gaseous SeOBr2, name: dibromooxoselenium by G0W0@ωB97X-D3(BJ)//ωB97X-D3(BJ) → binding energy of occupied level 7 (counted from the highest, with levels of like energy grouped) 14.6 eV, binding energy of occupied level 8 (counted from the highest, with levels of like energy grouped) 15.1 eV, binding energy of occupied level 9 (counted from the highest, with levels of like energy grouped) 15.2 eV
gaseous TiH(vinyl)3, name: hydridotrivinyltitanium by G0W0@ωB97X-D3(BJ)//ωB97X-D3(BJ) (remark: not checked against measurements) → binding energy of occupied level 7 (counted from the highest, with levels of like energy grouped) 15.8 eV, binding energy of occupied level 8 (counted from the highest, with levels of like energy grouped) 16.1 eV, binding energy of occupied level 9 (counted from the highest, with levels of like energy grouped) 18.7 eV, binding energy of occupied level 10 (counted from the highest, with levels of like energy grouped) 18.8 eV, binding energy of occupied level 11 (counted from the highest, with levels of like energy grouped) 24.2 eV